| formula | symmetry | case | method | bulk modulus B [GPa] |
|---|---|---|---|---|
| Tl2Pd3SeS | R3m | - | r2SCAN | 58 |
| Al2B4PAs5 | Cm | - | SevenNet-l3i5 (machine-learned potential) | 92 |
| Ag3Cd2SbO6 | C2/m | on the lattice of Ag3Cd2BiO6 | PBEsol | 88 |
| Zr6CO2 | P-31m | on the lattice of Ti6CO2 | PET-MAD-S 1.6 (machine-learned potential) | 420 |
| RuHfBr6 | P-31m | - | r²SCAN+rVV10 | 16 |
| NiCa4S6 | R-3c | - | PET-OMAD-S (machine-learned potential) | 51 |
| Al2TlZr | P4/mmm | - | MACE-MPA-0 (machine-learned potential) | 88 |
| Sc3FeSn | Pm-3m | - | PET-OMat-S (machine-learned potential) | 65 |